Calculated properties

Calculations on Ti4In2B2C (R-3m, No. 166) with r2SCAN yield a magnetization M of 0.0 μB/atom.